Simulation summary

* Mg3SnS4 (space group P4/mmm, no. 123), +1.8% shear strain between [100] and [001]: CHGNet 0.3.0 (machine-learned potential) lowest zone-center optical phonon frequency (negative if imaginary) -55.77 cm^-1